DFT results

Task: estimate the SCAN+rVV10 result for the (10-11) surface of Al (R-3m) (12.2 Å film) (remark: doubtful: it includes the strain energy of another functional's geometry).
Answer: surface energy σ 1.1 J/m²
Experiment gives Al (Fm-3m) a mean surface energy of 0.98 J/m².

Q: What does r2SCAN+SOC give for the (112̄0) face of TaVMoC₂ (R3m) (4.5 Å thin film)?
A: The surface energy σ is 3.2 J/m².

Q: What does DFT-HSE06 give for the (100) surface of Cu8Si (I4/mmm) (7.5 Å film) (remark: doubtful: it includes the strain energy of another functional's geometry)?
A: The surface energy σ is 1.5 J/m².

Task: estimate the DFT (LDA) result for the (110) surface of TiPtCuAl (F-43m) (10.8 Å film) (remark: doubtful: it includes the strain energy of another functional's geometry).
Answer: surface energy σ 2.0 J/m²

Task: estimate the PET-OMAD-S (machine-learned potential) result for the (001) face of LaZr₈ (I4/mmm) (9.0 Å thin film).
Answer: surface energy σ 1.2 J/m²

Task: estimate the r2SCAN+rVV10 result for the (110) face of V₈Mo₄Cr (C2/m) (7.6 Å thin film).
Answer: surface energy σ 3.5 J/m²

Task: estimate the DFT-r2SCAN result for the (100) face of Ti₃MoC₄ (I4/mmm) (4.3 Å thin film).
Answer: surface energy σ 1.8 J/m²

Q: What does DFT-PBEsol give for the (11-20) surface of Na3LaCl6 (R-3) (3.5 Å film)?
A: The surface energy σ is 0.2 J/m².

Task: estimate the PET-OMat-S (machine-learned potential) result for the (112̄0) face of Cs₂KI₃ (P3̄m1) (7.9 Å thin film).
Answer: surface energy σ 0.1 J/m²

Q: What does LDA+SOC give for the (100) face of Np₂Ni₂In (P4/mbm) (10.5 Å thin film) (remark: not the ground state; doubtful: it includes the strain energy of another functional's geometry)?
A: The surface energy σ is 1.9 J/m².

Task: estimate the PET-MAD-S 1.6 (machine-learned potential) result for the (101̄1) face of Au₃Ag₂In₃ (P6₃/mcm) (11.0 Å thin film).
Answer: surface energy σ 0.8 J/m²

Q: What does vdW-DF2 give for the (100) face of HfCrSi (Pnma) (13.3 Å thin film) (remark: doubtful: it includes the strain energy of another functional's geometry)?
A: The surface energy σ is 2.4 J/m².